Simulation summary

Calculations on the reaction (CH3)3CNH2* → CH3C(CH2)(CH3)NH2* + H* on Ru(0001) precovered with 1.3 hfac per nm² (1.59 nm² cell, hfac: hexafluoroacetylacetonate) with RPBE//rev-vdW-DF2 yield a transition-state energy relative to the adsorbed reactant of 0.69 eV.

Calculations on the splitting of surface-bound SiOC(CH3)(CHC(CH3)(O)) into surface-bound acac and one Si adatom on the (100) face of Rh (acac: acetylacetonate) with optB88-vdW//rev-vdW-DF2 (remark: the same calculation in rev-vdW-DF2 missed its lab check; the barrier may be too low, as DFT didn't follow the whole path) yield a transition-state energy relative to the adsorbed reactant of 0.53 eV.